Simulation summary

Within HSE, Li₇VO₆ (R3) is found to have a computed electronic band gap of 3.17 eV.
Within GFN1-xTB (tight binding), SnSi7 (Pm) (-0.5% biaxial strain in the (001) plane) is found to have a strain-induced change in total energy of 0.590 meV/atom and an average in-plane normal stress (+ tensile, − compressive) of -0.792 GPa.
Within GGA-PBE, IrCu₇ (P4/mmm) (+1.5% [110] uniaxial strain) is found to have a density of states within about 0.2 eV of the Fermi energy of 0.457 states/eV per atom.
HfZrSi3 (Cc) was studied in GGA-PBE, where its enthalpy of formation equals -0.57 eV/atom.
Within PET-OMat-S (machine-learned potential), a sheet of TaSe2 (+2% biaxial strain in its plane) (remark: without LO-TO splitting) is found to have a highest-frequency Γ mode without LO–TO splitting of 236 cm-1.
Mo2NbN3 (P-6) was studied in GGA-PBEsol, where its computed electronic band gap equals 0.00 eV.
Within MACE-MPA-0 (machine-learned potential), CsCrP₂Se₇ (C2) (remark: without LO-TO splitting) is found to have a highest-frequency Γ mode without LO–TO splitting of 397 cm-1.
Hg2ClI (I4mm) (+1% uniaxial strain along [110]) was studied in rev-vdW-DF2, where its frequency of the lowest Γ-point optical mode (negative values denote imaginary frequencies) equals 31.05 cm-1.
Within EAM (force field), WMo2Pt6 (C2/m) (-1.6% uniaxial strain along [001]) is found to have a strain-induced change in total energy of 1.789 meV/atom and a uniaxial tensile stress (negative in compression) of -2.444 GPa.
Ti₂VCN₂ (P-3m1) (+0.8% [0001] uniaxial strain) was studied in GFN1-xTB (tight binding), where its strain-induced change in total energy equals 0.603 meV/atom and its uniaxial tensile stress (negative in compression) equals 2.374 GPa.
ZrHf2N4 (Pm) was studied in GGA-PBE (remark: doubtful), where its direction-averaged hole mass m_h (harmonic mean) equals 2.623 m₀.
Ag₃NbS₄ (P-43m) was studied in AM05+U, where its elastic constant C44 equals 10.18 GPa, its ν (Hill average) equals 0.273, its polycrystalline longitudinal sound velocity equals 3.367 km s⁻¹, its S-wave velocity of the polycrystalline material equals 1.881 km s⁻¹ and its Debye temperature (elastic) equals 209.2 K.
Within r²SCAN, SnCuO₂ (P4mm) is found to have a computed electronic band gap of 0.00 eV.
Within MACE-MPA-0 (machine-learned potential), RuCoNi₂Si₈ (R-3m) is found to have a volume per atom of 13.7 A^3/atom.
Within r²SCAN, ordered HgBr₀.₅I₀.₅ (I4mm) (+3% equibiaxial strain in (110)) is found to have an electron band mass of 0.38 m₀.
Sr₂ZrRuO₆ (I4/m) (at a pressure of 1.5 GPa) was studied in r²SCAN, where its volume per atom equals 12.9 A^3/atom.
Within HSE06@PBE, a sheet of NbReS4 (+0.8% biaxial strain in its plane) is found to have a conduction band minimum below the vacuum level of 4.32 eV.
ordered In₀.₇₅Ga₀.₂₅Se₀.₅S₀.₅ (P3m1) (+4.5% biaxial (0001) strain at constant perpendicular cell length) was studied in SCAN (remark: doubtful: it includes the strain energy of another functional's geometry), where its strain-induced change in total energy equals 28.25 meV/atom.
Nb₂Si₂CGe₃ (Cmm2) was studied in LDA, where its computed electronic band gap equals 0.00 eV.
Experimentally, unstrained BN (hexagonal, P63/mmc) has a band gap of 6.5 eV (approximate value). wurtzite BN (uniaxial [1-100] strain of +2.4%, laterally clamped) was studied in GFN1-xTB (tight binding), where its computed electronic band gap equals 9.02 eV.
2H-WSe₂ (uniaxial [11-20] strain of +3%, laterally clamped) was studied in LDA, where its frequency of the lowest Γ-point optical mode (negative values denote imaginary frequencies) equals 25.68 cm-1.
Within PBE+U, LiMnSn₂F₁₁ (C2/m) is found to have a volume per atom of 14.2 A^3/atom.
Within PBE+U, InFeF₆ (P4₂nm) is found to have an enthalpy of formation of -2.72 eV/atom.
Within r²SCAN, a 2D slab of NbS₂ (in the NbSe₂ lattice) is found to have a frequency of the lowest Γ-point optical mode (negative values denote imaginary frequencies) of 186.9 cm-1.
TiGeC₂ (P6₃mc) (-0.8% equibiaxial strain in (0001)) was studied in LDA, where its strain-induced change in total energy equals 2.105 meV/atom and its average in-plane normal stress (+ tensile, − compressive) equals -3.234 GPa.
CuPt-ordered GaP₀.₅As₀.₅ (R3m) was studied in PET-OMat-S (machine-learned potential), where its volume per atom equals 22.3 A^3/atom.
Within GGA-PBE, BaZrIr₆Si₄ (P6/mmm) is found to have a density of states within about 0.4 eV of the Fermi energy of 0.378 states/eV per atom.
Within r2SCAN+rVV10, Pb₃SiC₂ (P3m1) is found to have an enthalpy of formation of 0.57 eV/atom.
NiFe₇B₄ (Cmm2) was studied in GGA-PBE, where its density of states within about 0.4 eV of the Fermi energy equals 0.787 states/eV per atom, its spin polarisation near the Fermi level equals -11.62 % and its maximum local spin moment equals 1.925 Bohr magnetons.
In the lab, unstrained ZnS (wurtzite 2H, P63mc) shows a density of 4.09 g/cm³ (X-ray density). In the lab, unstrained ZnS (wurtzite, P63mc) shows a = 3.814, c = 6.258 Å (metastable phase, stable above 1020 C). wurtzite ZnS (-0.8% equibiaxial strain in (0001)) was studied in GGA-PBEsol, where its a-axis length equals 3.753 Å, its unit cell dimension c equals 6.244 Å, its crystallographic density D_x equals 4.249 g/cm³, its mean NN distance equals 2.311 Å, its minimum first-shell coordination distance d_min of Zn equals 2.311 Å and its largest Zn–ligand distance in the first coordination shell equals 2.320 Å.
NbMo3S8 (Imm2) (+1% biaxial strain in the (001) plane, other dimensions held) was studied in GGA-PBE (remark: doubtful), where its density of states within about 0.4 eV of the Fermi energy equals 0.237 states/eV per atom.
Within GGA-PBE, TiAl₃O₆ (R3) (remark: doubtful: it includes the strain energy of another functional's geometry) is found to have an enthalpy of formation of -2.86 eV/atom.